Simulation summary

Formula, Symmetry, System, Method, Remark, Result
trigonal Zn3S2Se, P3m1, "(11-20) facet, film thickness 5.8 Å", PBE+D3(BJ), -, CBM depth below vacuum 3.59 eV
GeBiScTe4, -, free-standing 2D crystal, GGA-PBEsol, -, cell length a 4.198 Å; out-of-plane distance between the outermost atoms 10.59 Å
monoclinic ordered Hf0.6Ti0.4N, C2/m, "phosphorus atom occupying a nitrogen lattice site (site 1 of 3), substituted fraction x = 1/15", GGA-PBEsol, doubtful: it includes the strain energy of another functional's geometry, ΔE_sub 3.91 eV
ordered GeSe0.5S0.5, -, free-standing 2D crystal, LDA, -, mixing energy relative to isostructural GeSe and GeS sheets 4.427 meV/atom